{"compound": "SiS2", "space_group": "Pna21, no. 33", "method": "r²SCAN", "magnetic moment per atom [μB/atom]": 0.00}
{"compound": "NbSiSb", "space_group": "P4/nmm", "system": "(001) surface", "method": "r²SCAN", "surface energy per unit area [J m⁻²]": 0.88}
{"compound": "Fe2VAl", "space_group": "F-43m, no. 216", "method": "r²SCAN", "theoretical band gap [eV]": 0.00}
{"compound": "TlSbO2", "space_group": "Pbcm, no. 57", "method": "PBEsol", "ρ_calc [g cm⁻³]": 7.41, "formation energy with respect to competing phases [meV per atom]": -11}
{"compound": "Ba2CuBi", "space_group": "Fm-3m, no. 225", "system": "temperature: 300, bands: hse06, carriers: electrons, doping: 19", "method": "strained cells' levels (r²SCAN, without spin-orbit coupling)", "conduction-band deformation potential [eV]": 2.9}
{"compound": "Mn2Fe2Al2Si5", "space_group": "P-4c2", "method": "r²SCAN", "magnetic moment per atom [μB/atom]": 0.00}
{"compound": "YAlN2", "space_group": "P3121, no. 152", "method": "r²SCAN", "clamped-ion permittivity ε_∞ computed with the r2SCAN functional": 5.62}
{"compound": "Hg3TeO6", "space_group": "Ia-3d, no. 230", "method": "r²SCAN+rVV10", "magnetic moment per atom [μB/atom]": 0.00}